orthorhombic K2TlInO2Se2 (space group No. 25), under +1.2% shear between [100] and [001] / PET-OMat-S (machine-learned potential) / energy relative to the unstrained structure: 0.068 meV/atom / shear stress: 0.062 GPa